DFT results

At the GGA-PBE level, BaLaMnH6 [P4/nmm] shows a computed direct gap E_g^dir of 0.77 eV. At the r²SCAN+rVV10 level, Li3B2Cl9 [C2] shows a magnetization M of 0.0 Bohr magnetons per atom. At the r²SCAN level, LaPtSn [Imm2] shows a formation energy of -1.1 eV/atom. According to scattering in proportion to the density of states in r²SCAN, CsRb4AuSn4 [I-4] (temperature: 300, doping: 20) has a S (n-type, 10²⁰ cm⁻³, 300 K, τ ∝ 1/DOS) of -179 μV/K and a thermoelectric power for 10²⁰ holes/cm³ at 300 K in the DOS scattering model of 266 μV/K. According to GGA-PBE, Li5MnN4 [Pmmn] (compare: mixture) has an equilibrium volume V_0 (GGA-PBE) of 10.01 Å³ per atom and a GGA-PBE formation energy E_form of -0.529 eV/atom. At the r²SCAN+rVV10 level, Rb3Sb7 [R3c] shows a formation energy of -0.3 eV/atom. According to r²SCAN+rVV10, lead hexafluorozirconate [Pmma] has an atomic volume of 13 Å³ per atom. According to r²SCAN0, lithium calcium orthophosphate [P31c] has a magnetization M of 0.0 Bohr magnetons per atom. According to r²SCAN+U, BaFe2Si2O8 [P321] has a formation energy of -2.6 eV/atom. According to GGA-PBE, Mn2Hf2Ta2O11 [C2/m] has an atomic volume of 14 Å³ per atom. According to r²SCAN, AgAuS [P21] has a formation energy of -0.1 eV/atom. According to TASK, LiAlO2 [P41212] has a TASK-calculated energy separation between the lowest direct gap and the fundamental gap of 0.00 eV. At the r²SCAN level, SrRuRhSi2 [I-4m2] shows an atomic volume of 18 Å³ per atom. At the r²SCAN level, La2Ni5C3 [P4/mbm] shows a magnetization M of 0.0 Bohr magnetons per atom. At the r²SCAN level, serrabrancaite (MnPO4·H2O) shows a B_0 of 72 GPa. According to r²SCAN, Na2LiSn [Fm-3m] has a density of 2.80 g/cm3, an energy relative to competing phases of 139 meV/atom, an E_coh of 1.91 eV/atom and a DOS at the Fermi level of 0.54 per eV per atom. At the GGA-PBE level, B7PO12 [P1] shows a magnetization M of 0.0 Bohr magnetons per atom. At the r²SCAN+U level, MnAl2TiO6 [R3] shows a density of 4.37 g/cm3 and an energy relative to competing phases of 64 meV/atom. At the r²SCAN level, Y2ScC4S [Immm] shows a modulus of rigidity (G) of 54 GPa and a Young's modulus of 141 GPa. According to r²SCAN+rVV10, LiAuO2 [C2/m] has an atomic volume of 11 Å³ per atom. At the r²SCAN level, UCuSi [P63/mmc] shows a largest site-resolved magnetic moment of 2.43 μ_B and an absolute value of the spin polarization at E_F of 95 %. According to HSE, La2TeI4 [P21/m] has a computed direct gap E_g^dir of 2.17 eV. According to r²SCAN+U, Mn5O8 [C2/m] has a density of 4.86 g/cm3 and an energy relative to competing phases of -6 meV/atom. Measurements on it find a density of 4.85 g/cm³ (monoclinic, 293 K). At the r²SCAN+D4 level, boron fluoride oxide [P3m1] shows a computed direct gap E_g^dir of 9.57 eV. According to r²SCAN, C15 TaV2 [Fd-3m] has a magnetization M of 0.0 Bohr magnetons per atom. According to r²SCAN, Ba2NiWO6 [Fm-3m] has a B_0 of 145 GPa. According to r²SCAN+U, MgMnTc2O6 [R3] (remark: the magnetic order is undecided) has a magnetization M of 0.0 Bohr magnetons per atom. According to r²SCAN, TiTc2O6 [P-31m] has a formation energy of -2.2 eV/atom. According to r²SCAN+U, Na2CoO3 [Cmc21] has a formation energy of -1.4 eV/atom. At the DD-RSH-CAM level, KAlSiS4 [I-4] shows a computed band-gap energy of 6.1 eV. According to r²SCAN, Rb4CO2(C2O4)2 [P2/m] has a density of 2.92 g/cm3 and an E_coh of 5.25 eV/atom. At the GGA-PBEsol level, KCuMnF6 [C2/c] shows an atomic volume of 15 Å³ per atom.